Calculated properties

According to HSE06, the (100) surface plane of In3Ru in Pnma (d_slab = 10.9 Å) has a theoretical band gap of 0.0 eV.

At the HSE06 level, AgTeCl5F in I4mm shows a theoretical band gap of 0.0 eV.

According to HSE12s, the (110) surface plane of In4ZnBa in Cmcm (d_slab = 9.0 Å) has a theoretical band gap of 0.0 eV.

According to HSE06, the (0001) surface plane of CuAg8 in R-3 (d_slab = 20.8 Å) has a theoretical band gap of 0.0 eV.